InGa2Sb3 in P6_3mc, no. 186 was studied in PET-OMAD-S (machine-learned potential), where its volume equals 31 Å³ per atom. Within r2SCAN+D3(BJ), SnPtS2TeSe in C2/m, no. 12 (uniaxial [010] strain of -1.2%) is found to have a lattice constant a of 11.96 Å, a lattice constant b of 7.463 Å, a lattice constant c of 8.588 Å, a density of 6.713 g/cm³, a mean distance to the nearest neighbour of 2.498 Å and a shortest distance from S to its first shell of neighbours of 2.398 Å. Within LAK, CaIrCoSi2 in I-4m2, no. 119 is found to have a volume of 16 Å³ per atom. Within MACE-MPA-0 (machine-learned potential), CrS in P63/mmc (remark: not the ground state; without LO-TO splitting) is found to have a top optical phonon of 226 cm⁻¹. Within HSE06, Ca2IrZn6 in P-3m1, no. 164 is found to have a calculated band gap of 0.0 eV. Within PBEsol+D3(BJ), Zn3HgS3Te in Pmm2, no. 25 (remark: doubtful: it includes the strain energy of another functional's geometry) is found to have an energy of formation of -0.5 eV per atom. ScGeIO6 in P312, no. 149 was studied in MS1, where its volume equals 13 Å³ per atom. Pb2ZnSnSe4 in P2/m, no. 10 was studied in r2SCAN, where its energy of formation equals -0.5 eV per atom.